{"formula": "tetragonal Mo5W4Nb", "sg": "P4/mmm", "xc": "r2SCAN meta-GGA", "volume [Å³/atom]": 16.0}